r²SCAN predicts that BaSrAlNbO6 in F-43m has a ΔHf of -3.31 eV/atom.